First-principles data

[HSE06 hybrid DFT] RhVO4 (P43): Heyd–Scuseria–Ernzerhof (HSE06) bulk modulus B = 137 GPa, shear modulus (HSE06) = 64 GPa, modulus of elasticity (HSE06) = 167 GPa
[r2SCAN meta-GGA] orthorhombic CaB2H8 (Pmna): E_compound − E_competing phases = 240 meV/atom
[r²SCAN+U] WBO4 (I41/amd): bulk elastic modulus = 277 GPa
[r²SCAN+rVV10] YSn2TaN4 (C2/c): formation energy from the elements = -0.7 eV per atom
[r2SCAN meta-GGA] purpurite (MnPO4): calculated bandgap energy = 1.2 eV
[DFT (PBEsol)] orthorhombic NaSrAuHgAs2 (Pmma): bulk elastic modulus = 47 GPa
[r²SCAN+rVV10] Li2Sn3S4 (R-3m), (11-23) surface (remark: perhaps lowered by a distortion): γ_surf = 0.2 J m-2
[r²SCAN+U] CaCu3Al2Os2O12 (Pn-3), no spin: bulk elastic modulus = 229 GPa
[r²SCAN+U] monoclinic La2TbTiO6 (P2_1/c): formation energy from the elements = -3.7 eV per atom
[r2SCAN meta-GGA] tetragonal FrDy2AlO5 (I4/mcm) (remark: 4f levels left out): calculated bandgap energy = 3.1 eV
[r2SCAN meta-GGA] orthorhombic Co2Ru5 (Cmcm): formation energy from the elements = 0.0 eV per atom
[HSE06 hybrid DFT] monoclinic CaYMnZrO6 (Cc): calculated bandgap energy = 2.1 eV